monoclinic AuAg7InSb [Pm, #6] / PBEsol / mean distance between the antimony site and the 12 closest atoms 3.212 angstrom
Sb3AgSn [Cm] / PBEsol / mean distance between the antimony site and the 12 closest atoms 3.361 angstrom